1. HfFe$_2$Al (P4/mmm, no. 123), neutral Fe on the Hf site, supercell size: 32 atoms: DFT (PBEsol) (remark: doubtful: two programs disagree under PBEsol) net spin moment of the cell 7.066 μB
2. MnSb$_2$ (Pa-3, no. 205): hybrid DFT (HSE06) magnetic moment 1.02 μB/atom